First-principles data

We ran HSE06 on a F–Y defect pair (F_O–Y_Hf) in polar orthorhombic hafnium(IV) oxide (Pca2₁) (charge -1, spin 1/2, on the O site with 3 Hf at a mean 2.10 Å, about C1 symmetry, nucleus: Hf with 7 O at 2.06 to 2.22 Å, 3.38 Å from the atom with the most spin) (remark: hardly checked against measurements for such a metal; this charge is never the stable one; the electron may be partly the host's own; the orbital term is left out, and may be large; the isotropic part lacks core polarization) and found that its principal component of A(¹⁷⁷Hf) with the smallest absolute value is 28.5 MHz, its intermediate-magnitude principal value of the ¹⁷⁷Hf hyperfine tensor is 30.7 MHz and its ¹⁷⁷Hf principal hyperfine coupling constant (largest in magnitude) is 32.0 MHz.
When a F–H defect pair (F_O–Hᵢ) in zircon-type hafnium(IV) silicate (charge +1, spin 1/2, about C1 symmetry, nucleus: Hf with 8 O at 2.11 to 2.27 Å, 4.11 Å from the atom with the most spin) is calculated with HSE06 (remark: this charge is never the stable one; the isotropic part lacks core polarization), the principal component of A(¹⁷⁷Hf) with the smallest absolute value is 6.83 MHz, the intermediate-magnitude principal value of the ¹⁷⁷Hf hyperfine tensor is 6.85 MHz and the ¹⁷⁷Hf principal hyperfine coupling constant (largest in magnitude) is 9.36 MHz.